Computed values

orthorhombic CaNi2O4 (space group No. 57) by r²SCAN -> shear modulus 84 GPa, Young modulus 214 GPa